| Compound | Space group | Theory | Remark | Formation energy [eV per atom] |
|---|---|---|---|---|
| MnN₂Se₂ | P3̄m1 | HSE | doubtful: it includes the strain energy of another functional's geometry | -0.29 |
| AlCd₃Pt₄ | I4/mmm | DFT-LDA | - | -0.49 |
| ScPd6Ge2 | P-62m | r2SCAN-L | - | -0.51 |
| LiNdSe2 | R-3m | SevenNet-0 (machine-learned potential) | - | -1.67 |
| Al₂Co₂RuFeTi₂ | P4̄m2 | r²SCAN | - | -0.61 |
| LaB4C4 | P-6m2 | GGA-PBEsol | - | -0.07 |
| PdNSe₂F₆ | Cmmm | SevenNet-0 (machine-learned potential) | doubtful: it includes the strain energy of another functional's geometry | -0.85 |
| InFe₂Ti | P4/mmm | rVV10 | - | 0.00 |